| Compound | System | Method | Remark | Core-level Si 2p3/2 binding energy (from the vacuum level of the adsorbate-free surface, calibrated to one measured line) [eV] | Core-level Si 2p3/2 binding-energy shift (relative to the substrate's own line) [eV] |
|---|---|---|---|---|---|
| bare Si(100), with buckled dimers (p(2×2)) | surface Si atom (bonded to 3 Si, and to Zr of the adsorbate; 0.2 Å below the adsorbate-free surface's top heavy atom; one of 2 alike) beside reacted ZrCl4 (split into Cl2Zr (on Si) and 2 × Cl (on Si)), coverage 0.85 per nm² | PBEsol ΔSCF on r2SCAN+rVV10 geometries | its lab check passed, but had no case like this; other products may be lower | 104.06 | -0.28 |